Calculated properties

Within r2SCAN, an O atom (bonded to 2 In and 2 Ga; 2.51 Å from the defect) at an O vacancy holding one H (charge -1; as H on metal; the missing O was bonded to 2 In and 1 Ga; nearest metals Ga at 1.9 Å, In at 2.3 Å, In at 2.3 Å, In at 3.3 Å and In at 3.5 Å) in amorphous In-Ga-Zn-O (In:Ga:Zn = 3:2:1) (remark: such values missed their lab check; a learned potential made the glass; it may ionize in a larger cell; metals trap two of the electrons, and in HSE06 such forms are almost never as stable as charge +1) is found to have a quadrupole coupling C_Q of ¹⁷O of -1.78 MHz and a field-gradient asymmetry η of 0.26.
BF3 adsorption on clean P4_2/mnm SnO2(110) (coverage 0.78 per nm², reacted: split into BF2 (on O and Sn) and F (on Sn), 1 B-F bond opened) was studied in ωB97M-V//r2SCAN+rVV10 (remark: not checked against measurements; depends on the slab's thickness; other products may be lower), where its reactive adsorption energy from the gas (negative if exothermic) equals -2.34 eV.
a bilayer of GaSe-type GaInS2 (S-In-Ga-S from the bottom) on HfSe2 in AbC AbbA stacking (stacking listed bottom to top, anions in uppercase, layers strained to a common in-plane lattice constant) was studied in optB86b-vdW (remark: not checked against measurements), where its valence band maximum relative to the vacuum above equals -5.296 eV and its conduction band minimum relative to the vacuum above equals -4.825 eV.
Within r2SCAN, an O atom (neighbours Ga at 1.81 Å (which has 4 O), Ga at 1.84 Å (4 O), In at 2.25 Å (6 O)) in non-crystalline In-Ga oxide of metal composition In:Ga = 1:5 (defect-free, melt-quenched sample 8) (remark: not checked against measurements; a learned potential made the glass) is found to have an initial-state O 1s binding-energy shift (relative to its element's mean in the defect-free film) of -0.07 eV.